{"formula": "KNb₃O₈", "sg": "Cmmm", "xc": "DFT (r2SCAN)", "formation energy per atom [eV/atom]": -2.76}